CH2 on the Ru(0001) surface at a trimethylenemethane precoverage of 2.9 nm⁻² (1.02 nm² cell, tmm: trimethylenemethane) was studied in rev-vdW-DF2, where its net Bader charge of the adsorbate equals -0.46 e, its work-function difference between the surface with and without the adsorbate equals -0.01 eV and its largest harmonic frequency of the adsorbed species equals 2884 cm⁻¹.

Rh(acac)3 adsorbed on Rh(211) precovered with 5.6 Al per nm² (1.78 nm² cell, acac: acetylacetonate) was studied in rev-vdW-DF2, where its net Bader charge of the adsorbate equals -1.28 e, its work-function difference between the surface with and without the adsorbate equals -1.17 eV and its largest harmonic frequency of the adsorbed species equals 3110 cm⁻¹.

Within rev-vdW-DF2, CH3C(C)CH3 adsorbed on Al-terminated D023-ZrAl3(110) is found to have a net Bader charge of the adsorbate of -1.54 e, a change in work function due to adsorption of one adsorbate per 1.47 nm² of -0.26 eV and a largest harmonic frequency of the adsorbed species of 2989 cm⁻¹.

atomic Al adsorbed on Al/Rh-terminated RhAl(110) precovered with 4.9 AlCl per nm² (surface cell area 1.01 nm²) was studied in rev-vdW-DF2, where its net Bader charge of the adsorbate equals 1.38 e, its work-function difference between the surface with and without the adsorbate equals -0.44 eV and its largest harmonic frequency of the adsorbed species equals 304 cm⁻¹.

the Ru(CH3C(O)CHC(CH2)O) adsorbate on the RuAl(110) slab with a terminating layer of Al and Ru was studied in rev-vdW-DF2, where its net Bader charge of the adsorbate equals -1.61 e, its change in work function due to adsorption of one adsorbate per 1.01 nm² equals -0.56 eV and its largest harmonic frequency of the adsorbed species equals 3032 cm⁻¹.

Within rev-vdW-DF2, SiHI2 adsorbed on Si-terminated tetragonal MoSi2(112) precovered with 4.0 N(CH3)2 per nm² (1.24 nm² cell) (remark: the surface itself rearranges) is found to have a net Bader charge of the adsorbate of -0.27 e, a work-function difference between the surface with and without the adsorbate of 0.59 eV and a largest harmonic frequency of the adsorbed species of 2151 cm⁻¹.

Within r2SCAN+rVV10, pyridine adsorbed on AlN(10-10), with one F on each top Al and one H on each top N (molecular adsorption, coverage 1.08 nm⁻²) is found to have a net Bader charge of the adsorbate of 0.07 e and a vacuum level shift upon adsorption of -1.23 eV.

Within r2SCAN+rVV10, ClF3-adsorbed hydroxylated bixbyite In2O3 (111) surface, 3.4 bridging OH groups/nm² (molecular adsorption, coverage 0.56 nm⁻²) (remark: partly dissociated, with a bond stretched by over 18%; at best metastable, as a reacted form is lower in r2SCAN+rVV10) is found to have a net Bader charge of the adsorbate of -0.47 e and a vacuum level shift upon adsorption of 0.78 eV.